With rev-vdW-DF2, we obtain for the loss of the CH3CH(CH3)O ligand from Al(CH3CH(CH3)O)Cl2* to form AlCl2* and CH3CH(CH3)O* on the Al-terminated (110) surface of Al3Ti (remark: this method missed its lab check) an activation barrier from the adsorbed reactant of 0.86 eV and an energy of the transition state relative to the gas-phase reactant of -1.81 eV. With optB88-vdW//rev-vdW-DF2, we obtain for the reaction C2H4* → CH2CH* + H* on Rh(111) precovered with 4.0 CH per nm² (1.01 nm² cell) (remark: the same calculation in rev-vdW-DF2 missed its lab check on clean surfaces' barriers) an activation barrier from the adsorbed reactant of 0.44 eV, a reverse activation barrier from the separately adsorbed products of 0.43 eV and an energy of the transition state less that on the clean surface, both relative to the gas of 0.07 eV. With optB88-vdW//rev-vdW-DF2, we obtain for the reaction PH3* → PH2* + H* on Ni/Si-terminated NiSi(010) (axes b < a < c) (remark: the same calculation in rev-vdW-DF2 missed its lab check) an activation barrier from the adsorbed reactant of 0.47 eV and an energy of the transition state relative to the gas-phase reactant of -0.54 eV. With RPBE//rev-vdW-DF2, we obtain for the reaction (MeCp)* → cyclo[C(CH2)CHCHCHCH]* + H* on Sc/Si-terminated ScSi(010) (axes c < a < b) an activation barrier from the adsorbed reactant of 1.08 eV. With rev-vdW-DF2, we obtain for the reaction Al(N(CH3)2)(dmap)* → Al(N(CH3)2)* + dmap* on Al-terminated θ-CuAl2(001) (dmap: 1-dimethylamino-2-propoxide) (remark: this method missed its lab check) an activation barrier from the adsorbed reactant of 1.46 eV. With optB88-vdW//rev-vdW-DF2, we obtain for the reaction CHCHCH* → C2H2* + CH* on Al/Rh-terminated RhAl(110) (remark: the same calculation in rev-vdW-DF2 missed its lab check; the saddle has no imaginary mode on a rigid slab; the barrier may be too low, as DFT didn't follow the whole path) an activation barrier from the adsorbed reactant of 1.18 eV. Calculations on the reaction cyclo[CH2CHCHCHCHCH]* → C6H6* + H* on Si-terminated C49-TiSi2(021) (axes a < c < b) with r²SCAN+rVV10//rev-vdW-DF2 (remark: the same calculation in rev-vdW-DF2 missed its lab check; the surface itself rearranges) yield an activation barrier from the adsorbed reactant of 1.17 eV. With optB88-vdW//rev-vdW-DF2, we obtain for the reaction Ta((CH3)3CNH2)(NH)* → Ta(NH)* + (CH3)3CNH2* on N-terminated ε-TaN(10-11) (remark: the same calculation in rev-vdW-DF2 missed its lab check; the barrier may be far too high, as the path may not begin at the reactant's lowest pose) an activation barrier from the adsorbed reactant of 1.43 eV. Calculations on the reaction Ir(hfac)(CO)2* → Ir(hfac)(CO)* + CO* on Ir(211) (hfac: hexafluoroacetylacetonate) with RPBE//rev-vdW-DF2 yield an activation barrier from the adsorbed reactant of 0.00 eV and an energy of the transition state relative to the gas-phase reactant of -1.64 eV. With r²SCAN+rVV10//rev-vdW-DF2, we obtain for the reaction Mo((CH3)3CN)* → Mo* + (CH3)3CN* on Si-terminated hexagonal MoSi2(10-11) (remark: the same calculation in rev-vdW-DF2 missed its lab check; the saddle has no imaginary mode on a rigid slab; the barrier may be too low, as DFT didn't follow the whole path) an activation barrier from the adsorbed reactant of 1.22 eV. With r²SCAN+rVV10//rev-vdW-DF2, we obtain for the splitting of Al(CH$_{3}$)$_{2}$* into Al(CH$_{3}$)* and CH$_{3}$* on the RuAl(100) surface with aluminum as the outermost layer (remark: the same calculation in rev-vdW-DF2 missed its lab check) an activation barrier from the adsorbed reactant of 0.93 eV. With rev-vdW-DF2, we obtain for the elementary step CH$_{3}$F* → CH$_{3}$* + F* on the Ni-terminated (100) surface of δ-Ni$_{2}$Si (axes b < a < c) (remark: this method missed its lab check) an activation barrier from the adsorbed reactant of 1.11 eV and an energy of the transition state relative to the gas-phase reactant of 0.73 eV. Calculations on CH$_{3}$CH$_{2}$CH(ads) → CH$_{3}$CH$_{2}$C(ads) + H(ads) on the Co(0001) surface with rev-vdW-DF2 (remark: this method missed its lab check) yield an activation barrier from the adsorbed reactant of 0.07 eV. With optB88-vdW//rev-vdW-DF2, we obtain for Si$_{3}$H$_{8}$* dissociation into SiH$_{3}$SiH$_{2}$* + SiH$_{3}$* on the silicon-terminated (210) surface of TiSi (b < c < a setting) (remark: the same calculation in rev-vdW-DF2 missed its lab check; an adsorbate has partly split; it probably has a faster way to split) an activation barrier from the adsorbed reactant of 0.35 eV. Calculations on the splitting of SiCl$_{3}$N(CH$_{3}$)$_{2}$* into N(CH$_{3}$)$_{2}$* and SiCl$_{3}$* on the NbSi$_{2}$(10-12) surface with silicon as the outermost layer with RPBE//rev-vdW-DF2 (remark: the reactant is unbound in this method, so this means little) yield an activation barrier from the adsorbed reactant of 1.61 eV. With r²SCAN+rVV10//rev-vdW-DF2, we obtain for the reaction Mo((CH3)3CN)2(N(CH3)2)2* → Mo(CH3C(CH2)(CH3)N)((CH3)3CN)(N(CH3)2)2* + H* on Mo(321) (remark: the same calculation in rev-vdW-DF2 missed its lab check) an activation barrier from the adsorbed reactant of 0.58 eV and an energy of the transition state relative to the gas-phase reactant of -4.73 eV.